DFT results

According to HSE06, the Sc_Zr-N_O associate in monoclinic ZrO2 (P21/c) (charge +1, spin 1/2, on the O site with 3 Zr at a mean 2.09 Å, about C1 symmetry, nucleus: O with 2 Zr at 2.03 to 2.12 Å and 1 Sc at 2.12 Å, 2.65 Å from the atom with the most spin) has an a_iso(¹⁷O) of -4.67 MHz, an axial component of the ¹⁷O hyperfine tensor, (A∥ − A_iso)/2 of -3.54 MHz, a C_Q(¹⁷O) of 0.25 MHz, an asymmetry of the EFG tensor of 0.51, a N↑ − N↓ in the atom's Voronoi cell of 0.022 electrons and a s-projected spin magnetization within the atom's PAW sphere of 0.001 electrons.
At the DD-PBE0 on HSE06 geometries level, the Ge_Ga-Ca_Ga associate in monoclinic Ga2O3 (charge +1, spin 1/2, on the Ga site with 4 O at a mean 1.84 Å and the Ga site with 6 O at a mean 2.00 Å, about C1 symmetry, nucleus: O with 3 Ga at 1.84 to 1.96 Å, 2.81 Å from the atom with the most spin) shows an a_iso(¹⁷O) of -11.6 MHz, an axial component of the ¹⁷O hyperfine tensor, (A∥ − A_iso)/2 of -8.96 MHz, a C_Q(¹⁷O) of 4.40 MHz and a N↑ − N↓ in the atom's Voronoi cell of 0.049 electrons.
At the PBEsol on HSE06 geometries level, the V_O-F_O associate in HfO2 (Pca21) (charge 0, spin 1/2, on the O site with 3 Hf at a mean 2.10 Å and the O site with 4 Hf at a mean 2.18 Å, about C1 symmetry, nucleus: O with 3 Hf at 2.03 to 2.12 Å, 4.37 Å from the atom with the most spin) (remark: the electron may be partly the host's own) shows an a_iso(¹⁷O) of -4.68 MHz, an axial component of the ¹⁷O hyperfine tensor, (A∥ − A_iso)/2 of -1.55 MHz, a C_Q(¹⁷O) of 1.22 MHz and a N↑ − N↓ in the atom's Voronoi cell of 0.024 electrons.
At the DD-PBE0 on HSE06 geometries level, the Sb_Hf defect in hafnon (HfSiO4) (charge -2, spin 1/2, about D2d symmetry, nucleus: O with 1 Si at 1.65 Å and 2 Hf at 2.08 to 2.21 Å, 4.31 Å from the atom with the most spin, mean of 4 alike) (remark: this charge is never the stable one) shows an a_iso(¹⁷O) of -3.02 MHz, an axial component of the ¹⁷O hyperfine tensor, (A∥ − A_iso)/2 of -0.34 MHz, a C_Q(¹⁷O) of 3.00 MHz and a N↑ − N↓ in the atom's Voronoi cell of 0.002 electrons.
At the DD-PBE0 on HSE06 geometries level, the Cr_Hf defect in HfZrO4 (Pc) (polar orthorhombic phase, Hf and Zr in alternate (001) planes, charge 0, spin 1, about C1 symmetry, nucleus: O with 1 Cr at 2.12 Å, 2 Zr at 2.14 to 2.34 Å and 1 Hf at 2.25 Å, 2.12 Å from the atom with the most spin) shows an a_iso(¹⁷O) of 2.05 MHz, an axial component of the ¹⁷O hyperfine tensor, (A∥ − A_iso)/2 of 1.46 MHz, a C_Q(¹⁷O) of -1.79 MHz and a N↑ − N↓ in the atom's Voronoi cell of 0.006 electrons.
At the r2SCAN on HSE06 geometries level, the F_O-F_O associate in alpha-Al2O3 (charge +1, spin 1/2, about C2 symmetry, nucleus: O with 4 Al at 1.85 to 2.00 Å, 3.64 Å from the atom with the most spin) (remark: this charge is never the stable one; in a test radical the isotropic part was over 25% off the all-electron value) shows an a_iso(¹⁷O) of -13.5 MHz and an axial component of the ¹⁷O hyperfine tensor, (A∥ − A_iso)/2 of -1.43 MHz.
According to r2SCAN on HSE06 geometries, the Zn_In-N_O associate in bixbyite In2O3 (Ia-3) (charge +1, spin 1/2, on the In site with 6 O at a mean 2.19 Å, about C1 symmetry, nucleus: O with 4 In at 2.14 to 2.24 Å, 2.73 Å from the atom with the most spin) (remark: in a test radical the isotropic part was over 25% off the all-electron value) has an a_iso(¹⁷O) of -16.9 MHz and an axial component of the ¹⁷O hyperfine tensor, (A∥ − A_iso)/2 of -6.50 MHz.
At the PBEsol on HSE06 geometries level, the Si_Ge-F_O associate in α-quartz GeO2 (charge 0, spin 1/2, about C1 symmetry, nucleus: O with 2 Ge at 1.73 to 1.78 Å, 1.78 Å from the atom with the most spin) (remark: this charge is never the stable one) shows an a_iso(¹⁷O) of -88.3 MHz, an axial component of the ¹⁷O hyperfine tensor, (A∥ − A_iso)/2 of -14.3 MHz, a C_Q(¹⁷O) of -7.22 MHz and a N↑ − N↓ in the atom's Voronoi cell of 0.095 electrons.